formula; symmetry; system; method; remark; result
Sc (scandium); P63/mmc, no. 194; cleavage along the (01-12) plane, cut between atomic planes 1.29 Å apart; DFT (r2SCAN); a lower, probably false magnetic state was set aside; "traction (at a rigid opening of 0.15 Å) 4.41 GPa; traction (at a rigid opening of 0.3 Å) 7.41 GPa; traction (at a rigid opening of 0.45 Å) 9.26 GPa; traction (at a rigid opening of 0.6 Å) 10.4 GPa; traction (at a rigid opening of 0.8 Å) 11.2 GPa; traction (at a rigid opening of 1.01 Å) 11.5 GPa"
product-side complex on the gas-phase ligand-exchange pathway from WCl5 + GeH4 to WHCl4 + GeH3Cl; -; doublet; ωB97X-D3(BJ); -; "W-Cl distance (bond that the reaction breaks) 2.69 Å; W-Cl Mayer bond order (bond that the reaction breaks) 0.34; Ge-H distance (bond that the reaction breaks) 2.56 Å; Ge-H Mayer bond order (bond that the reaction breaks) 0.04; W-H distance (bond that the reaction forms) 1.68 Å; W-H Mayer bond order (bond that the reaction forms) 0.88"
bare GaN (10-10) substrate; -; C atom (bonded to O and 2 C) of intact adsorbed hexafluoroacetylacetone (enol), coverage 1.01 per nm²; r2SCAN ΔSCF on r2SCAN+rVV10 geometries; "not checked against measurements; at best metastable, as a reacted form is lower; less sure, as electrons probably drifted into a level that the hole pulls down"; "core-level C 1s binding-energy shift (relative to C bonded to O and 2 C in gaseous Hhfac, 1.31, 1.36 and 1.52 Å from its heavy neighbours) -2.27 eV; final-state (screening) part of the C 1s shift (relative to C bonded to O and 2 C in gaseous Hhfac, 1.31, 1.36 and 1.52 Å from its heavy neighbours) -2.06 eV"
Al (aluminum); Fm-3m, no. 225; osmium replacing aluminum at the pure edge (1/2)⟨110⟩ dislocation, Burgers vector 1/2⟨110⟩, line along ⟨112⟩, glide plane (111), one defect per 9.8 Å of line; DFT (PBEsol); -; "distance from Os to its nearest atom (at the core) 2.61 Å; Löwdin charge of Os (at the core) 0.13 e; distance of its best site from the core's centre 4.7 Å; excess Voronoi volume of its best site in the clean core -1.9 %"